Pd2SnSb [Pbcm], 121Sb Mössbauer spectrum; r2SCAN; δIS (Sb, rel. to InSb) -0.25 mm/s; Sb quadrupole coupling constant -1.53 mm/s; electric field gradient (EFG) Vzz at antimony nuclei 3.50 ×10²¹ V/m²; asymmetry parameter of the electric field gradient at Sb 0.46
C15H14F2N2O [P21212]; r²SCAN+rVV10; magnitude of the N quadrupole coupling constant 4.63 MHz; max. NQR freq. (N) 3.78 MHz; electric field gradient (EFG) Vzz at fluorine nuclei 27.4 ×10²¹ V/m²; asymmetry parameter of the electric field gradient at F 0.16
Rb2LiVI6 [C2/m]; r²SCAN+U+rVV10; electric field gradient (EFG) Vzz at rubidium nuclei -1.29 ×10²¹ V/m²; asymmetry parameter of the electric field gradient at Rb 0.54; magnitude of the Rb quadrupole coupling constant 4.16 MHz; max. NQR freq. (Rb) 2.18 MHz; electric field gradient (EFG) Vzz at lithium nuclei -0.036 ×10²¹ V/m²; asymmetry parameter of the electric field gradient at Li 0.01
MnHfSnO6 [P42nm]; r²SCAN+U; occupation n_3d per Mn atom 4.7; centre of gravity of the occupied Mn 3d states with respect to the top of the valence band -4.17 eV; occupation n_5d per Hf atom 1.6; centre of gravity of the occupied Hf 5d states with respect to the top of the valence band -3.59 eV; occupation n_5s per Sn atom 0.6; centre of gravity of the occupied Sn 5s states with respect to the top of the valence band -6.79 eV
CsLi3Np2S6 [C2/m]; r²SCAN+rVV10; formation energy -1.63 eV/atom
InAlCr2O6 [R3]; r²SCAN+U; ab-plane effective electron mass 2.1 m_0; electron m* (∥ c) 3.0 m_0
Cs3PbMn2Br9 [P-3m1]; r²SCAN+U+rVV10 shifted to the HSE06 gap; direct-transition absorption onset at α = 1 × 10⁴ cm⁻¹ 4.02 eV; computed onset–gap separation (E_onset − E_gap) 0.44 eV; direct-transition absorption onset at α = 10 × 10⁴ cm⁻¹ 4.13 eV; absorption coefficient at 589 nm from direct transitions 0.00 per μm; ideal PCE at 0.5 μm absorber thickness (direct transitions only) 0.0 %
Nb2CoRh5 [Amm2]; r2SCAN; average Bader volume of Nb 12.1 Å³; average Bader volume of Co 11.7 Å³; average Bader volume of Rh 15.5 Å³
EuGa [C2/m]; r2SCAN; Drude plasma energy ħΩ_p 1.69 eV; Fermi-surface rms average of vF 2.00 ×10⁵ m/s; electrical resistivity times electron MFP 37.8 ×10⁻¹⁶ Ω m²; smallest intraband plasma frequency 1.45 eV; maximum plasma frequency 2.06 eV; product of bulk resistivity and mean free path (ρ0λ) along the optimal axis 26.5 ×10⁻¹⁶ Ω m²
Pd3Ag2As2 [C2/m]; r2SCAN; ε″ (interband, 3 eV) 10; ε″ (interband, 5 eV) 7.1
YPdIn5 [P4/mmm]; r2SCAN; color coordinate L* 85; CIELAB red-green coordinate a* -1; color parameter b* 4; chroma (C*ab) 5
KRa4F10 [I4/m]; r2SCAN; magnetic Curie temperature 38 K; mean-field estimate of the ordering temperature 59 K; TCW 59 K; width of the magnon spectrum 486 meV
Sr2CaLaIr [P4/mmm]; r2SCAN; DOS(EF) 0.70 per eV per atom
KAc2NbO6 [C2/m]; r2SCAN; hull distance 0.0 meV atom⁻¹; cohesive energy 6.41 eV/atom; crystallographic density Dx 6.68 g/cm³; DFT+SOC formation energy -3.268 eV/atom
BaAg4F12 [Im-3m]; r2SCAN (remark: metallic, and in good metals electrons carry most of the heat); Pugh's ratio B/G 2.92; longitudinal wave speed cL 5.08 km/s; transverse sound velocity 2.47 km/s; mean sound velocity vm 2.77 km/s; θD 318 K; glass limit of κ_lat 0.83 W/m-K
NbSeCl [R3m]; r²SCAN+rVV10 shifted to the HSE06 gap; RI at 589 nm (polarization ⊥ c) 4.52; nc(589 nm) 2.97
Sc5Al3 [I4/mmm]; r2SCAN; atomic volume 20.7 Å^3/atom
Pd7B3 [P63mc]; r2SCAN; R(450 nm) 46 %; R(550 nm) 50 %; R(633 nm) 54 %; R(650 nm) 56 %
Y2Pd8As [P4/mmm]; r2SCAN; volume-normalized absorption cross section of a small nanosphere in water (400–700 nm) 13 μm²/μm³; volume-normalized absorption cross section of a small nanosphere in water (700–1350 nm) 3.9 μm²/μm³
RbSrCrCl6 [P-31c]; r²SCAN+U+rVV10; electron effective mass 28.00 m_0
La2YP3 [P-3m1]; r²SCAN+rVV10; DOS(EF) 0.042 per eV per atom
Mg2Ag3Ga [P2/m]; r2SCAN; wavelength of the reflectance dip 740 nm; reflectivity at the bottom of the spectral dip 69 %
LaZrIn6 [P4/mmm]; r2SCAN; Drude plasma energy ħΩ_p 4.85 eV; Fermi-surface rms average of vF 7.49 ×10⁵ m/s; electrical resistivity times electron MFP 17.4 ×10⁻¹⁶ Ω m²; smallest intraband plasma frequency 4.76 eV; maximum plasma frequency 4.89 eV; product of bulk resistivity and mean free path (ρ0λ) along the optimal axis 16.8 ×10⁻¹⁶ Ω m²
CaLaPd4Sn2 [P-6m2]; r2SCAN; electric field gradient (EFG) Vzz at calcium nuclei -1.66 ×10²¹ V/m²; asymmetry parameter of the electric field gradient at Ca 0.00; magnitude of the Ca quadrupole coupling constant 1.64 MHz; max. NQR freq. (Ca) 0.352 MHz; electric field gradient (EFG) Vzz at lanthanum nuclei -9.18 ×10²¹ V/m²; asymmetry parameter of the electric field gradient at La 0.00